| compound | case | theory | effective coordination number of Zn | mean bond length of Zn [Å] | effective coordination number of Mg | mean bond length of Mg [Å] | effective coordination number of O | mean bond length of O [Å] |
|---|---|---|---|---|---|---|---|---|
| rock salt Zn0.67Mg0.33O with S on 2.08% of the anion sites | stress-free, Zn32Mg16O47S SQS supercell, one configuration | r2SCAN+rVV10 | 5.9 | 2.133 | 6.0 | 2.107 | 5.9 | 2.121 |